Calculated properties

Crystal	Symmetry	System	Functional	Remark	Result
gaseous Ta(NtBu)(NH2)	-	name: amido(tert-butylimido)tantalum	PBE0-D3(BJ)//ωB97X-D3(BJ)	not checked against measurements	VIE 6.27 eV; adiabatic ionisation potential (AIP) 6.16 eV; VEA 0.50 eV; EA_ad 0.70 eV; anion vertical electron detachment energy (VEDE) 1.14 eV
reaction Rh(acac)(CO)2* + H* → Rh(CO)2* + Hacac* on Si-terminated MnP-type RhSi(011) (axes b < a < c)	-	Hacac: acetylacetone (enol), acac: acetylacetonate	optB88-vdW//rev-vdW-DF2	this method puts whole depositions too far uphill	surface reaction energy ΔE, each adsorbate in its own cell -0.39 eV
amorphous oxide with a metal composition of In:Ga:Zn = 3:1:1	-	In atom (bonded to 5 O at 2.07 to 2.16 Å), defect-free, quenched sample 2	HSE06 on r2SCAN geometries	such values missed their lab check, which had only other elements; a learned potential made the glass	C_Q(¹¹⁵In) 321 MHz
tungstenite (WS2)	P63/mmc	magnesium at the tungsten position (Mg_W)	DD-RSH-CAM	-	E(0/−1) - E_VBM 0.31 eV; E_CBM - E(0/−1) 1.31 eV; E(−1/−2) - E_VBM 0.96 eV; E_CBM - E(−1/−2) 0.66 eV
diamond cubic Si	Fd-3m	interstitial C next to interstitial N, charge 0, spin 1/2, about Cs symmetry, nucleus: C with 3 Si at 1.79 to 1.84 Å, part of the defect and with the most spin	r2SCAN on HSE06 geometries	-	Voronoi spin population of the atom 0.548 electrons
an extra Na atom in hydrogenated amorphous silicon carbonitride (SiCN:H) with 39% H	-	charge +1, mean over cells' lowest sites	r²SCAN	this method missed its lab check; the glass is a bond-switching model	nearest-neighbor distance of Na 2.37 Å
amorphous In-Ga-Zn oxide (In:Ga:Zn = 1:3:6)	-	Ga atom (bonded to 4 O; 3.65 Å from the defect) at an O vacancy (charge 0; the missing O was bonded to 1 Ga and 3 Zn; nearest metals Zn at 1.5 Å, Ga at 1.5 Å, Zn at 2.0 Å, Zn at 2.3 Å and Zn at 3.4 Å)	HSE06 on r2SCAN geometries	such values missed their lab check; a learned potential made the glass	⁷¹Ga NMR quadrupolar coupling parameter C_Q -15.7 MHz
Ir(111)-(2×2)-O (θ = 1/4, fcc sites)	-	N atom (bonded to 2 C and Ta; N-C 1.45 to 1.46 Å, N-Ta 2.04 Å; one of 2 alike) of intact adsorbed Ta(NMe2)5, coverage 0.98 per nm²	r2SCAN ΔSCF on r2SCAN+rVV10 geometries	not checked against measurements; at best metastable, as a reacted form is lower; the hole is probably overscreened in this small cell	core-level N 1s binding-energy shift (relative to N bonded to 2 C and Ta in gaseous Ta(NMe2)5, 1.45, 1.45 and 2.04 Å from its heavy neighbours, after adding the adsorbate-free surface's work function) 0.57 eV; final-state (screening) part of the N 1s shift (relative to N bonded to 2 C and Ta in gaseous Ta(NMe2)5, 1.45, 1.45 and 2.04 Å from its heavy neighbours, after adding the adsorbate-free surface's work function) -1.53 eV